Computed values

SevenNet-0 (machine-learned potential) gives tetragonal HfO6Sr2Ti (I4/m) (remark: doubtful: the cell and its end members may not have kept one structure) an enthalpy of mixing ΔH_mix from the I4/mcm end members SrTiO3 and SrHfO3 of 8.221 meV per atom.